DFT results

Pnnm RuP2(010) on P-3c1 Mg4Ta2O9(0001) / r2SCAN+rVV10 with HSE06 band edges / valence band lineup (RuP2 measured from Mg4Ta2O9): 0.377 eV / conduction band lineup (RuP2 measured from Mg4Ta2O9): -4.46 eV
cubic PbS (100)/hexagonal Li3P (0001) junction, fit 4 / r2SCAN+rVV10 with HSE06 band edges / valence band lineup (PbS measured from Li3P): 0.0251 eV / conduction band lineup (PbS measured from Li3P): -0.816 eV
monoclinic ZrSe3 (001)/cubic ZnS (110) junction / r2SCAN+rVV10 with HSE06 band edges / valence band lineup (ZrSe3 measured from ZnS): 0.363 eV / conduction band lineup (ZrSe3 measured from ZnS): -2.09 eV
cubic InAs (110)/rhombohedral Ba3W2O9 (01-12) junction / r2SCAN+rVV10 with HSE06 band edges / valence band lineup (InAs measured from Ba3W2O9): 3.32 eV / conduction band lineup (InAs measured from Ba3W2O9): -1.31 eV
antiperovskite Sr3BiN (110)/SiC (110) (F-43m) junction / r2SCAN+rVV10 with HSE06 band edges / valence band lineup (Sr3BiN measured from SiC): 1.06 eV / conduction band lineup (Sr3BiN measured from SiC): -0.437 eV
tetragonal HgI2 (001)/cuprite Cu2O (111) junction / r2SCAN+rVV10 with HSE06 band edges / valence band lineup (HgI2 measured from Cu2O): -0.871 eV / conduction band lineup (HgI2 measured from Cu2O): -1.05 eV
R-3m RbHoO2(10-14) on C2/m As2Te3(201) / r2SCAN+rVV10 with HSE06 band edges (remark: 4f levels left out) / valence band lineup (RbHoO2 measured from As2Te3): -1.06 eV / conduction band lineup (RbHoO2 measured from As2Te3): 3.34 eV
rhombohedral NaInSe2 (10-14)/cubic Ge (100) junction / r2SCAN+rVV10 with HSE06 band edges / valence band lineup (NaInSe2 measured from Ge): -1.90 eV / conduction band lineup (NaInSe2 measured from Ge): -0.791 eV
cubic AlP (110)/β-YSF (0001) junction, fit 3 / r2SCAN+rVV10 with HSE06 band edges / valence band lineup (AlP measured from YSF): 1.34 eV / conduction band lineup (AlP measured from YSF): 0.0761 eV
orthorhombic LaGaO3 (001)/cubic AlSb (110) junction / r2SCAN+rVV10 with HSE06 band edges / valence band lineup (LaGaO3 measured from AlSb): -3.33 eV / conduction band lineup (LaGaO3 measured from AlSb): 0.616 eV
Ia-3 Sc2O3(110) on Fd-3m C(110) / r2SCAN+rVV10 with HSE06 band edges / valence band lineup (Sc2O3 measured from C): -2.18 eV / conduction band lineup (Sc2O3 measured from C): -1.80 eV
cubic Y3Al5O12 (110)/tetragonal Sr2TiO4 (110) junction / r2SCAN+rVV10 with HSE06 band edges / valence band lineup (Y3Al5O12 measured from Sr2TiO4): -0.881 eV / conduction band lineup (Y3Al5O12 measured from Sr2TiO4): 1.83 eV